First-principles data

Q: What does DFT (r2SCAN) give for Hf2TiRu (P4/mmm)?
A: The L* is 75, the a* is 2, the CIELAB yellow-blue coordinate b* is 6 and the C* (CIELAB color) is 7.

Task: estimate the DFT (r2SCAN) result for SrRh3Sn2 (P6/mmm).
Answer: L* 81, a* 0.00, CIELAB yellow-blue coordinate b* 14 and C* (CIELAB color) 14

Q: What does DFT (r2SCAN) give for SrMg2In3 (Cmcm)?
A: The L* is 87, the a* is -1, the CIELAB yellow-blue coordinate b* is 0.00 and the C* (CIELAB color) is 1.

Task: estimate the DFT (r2SCAN) result for TiW2Si6 (C222).
Answer: L* 77, a* 0.00, CIELAB yellow-blue coordinate b* 1 and C* (CIELAB color) 1

Task: estimate the DFT (r2SCAN) result for IrPt4Zn5 (P4/mmm).
Answer: L* 80, a* 1, CIELAB yellow-blue coordinate b* 6 and C* (CIELAB color) 6

Q: What does DFT (r2SCAN) give for BaAgAuSn2 (I-4m2)?
A: The L* is 75, the a* is -2, the CIELAB yellow-blue coordinate b* is -4 and the C* (CIELAB color) is 5.

Task: estimate the DFT (r2SCAN) result for Sr2Pd3ZnSn4 (P-4m2).
Answer: L* 80, a* -1, CIELAB yellow-blue coordinate b* 12 and C* (CIELAB color) 12

Task: estimate the DFT (r2SCAN) result for Ag5SeO6 (C2/m).
Answer: L* 50, a* -1, CIELAB yellow-blue coordinate b* 3 and C* (CIELAB color) 3

Task: estimate the r²SCAN+rVV10 result for La6P5F (C2/m).
Answer: L* 60, a* -1, CIELAB yellow-blue coordinate b* 1 and C* (CIELAB color) 1

Task: estimate the DFT (r2SCAN) result for Pd2CuZn6 (P6/mmm).
Answer: L* 81, a* 4, CIELAB yellow-blue coordinate b* 10 and C* (CIELAB color) 11

Q: What does r²SCAN+rVV10 give for Ba2PdS3 (Immm)?
A: The L* is 52, the a* is -1, the CIELAB yellow-blue coordinate b* is -2 and the C* (CIELAB color) is 3.

Q: What does DFT (r2SCAN) give for LaPd3Si (P4mm)?
A: The L* is 75, the a* is 6, the CIELAB yellow-blue coordinate b* is 3 and the C* (CIELAB color) is 6.